orthorhombic LiAl3GeSb2 [#44], carriers: holes by PBEsol, with HSE06's band energies → hole weighted mobility μw 150 cm2/V·s, momentum scattering time of holes 150 fs, magnitude of the Seebeck coefficient at a hole concentration of 10¹⁸ cm⁻³ in that model 300 μV/K, hole DOS effective mass from the HSE06 band structure 0.31 m0